## solid vanadium 2,4-pentanedionate (V(C5H7O2)3), molecular crystal, space group P21/c
rev-vdW-DF2 results
remark: this method missed its lab check on differences between like compounds; this functional's sublimation energies depend on the pseudopotentials
electronic energy change on sublimation (no vibrational terms): 139.7 kJ mol⁻¹
enthalpy change on sublimation at 298 K: 134.4 kJ mol⁻¹
cohesive energy of the crystal relative to unrelaxed molecules: 149.0 kJ mol⁻¹
conformational energy change from the in-crystal to the relaxed gas-phase geometry: -9.3 kJ mol⁻¹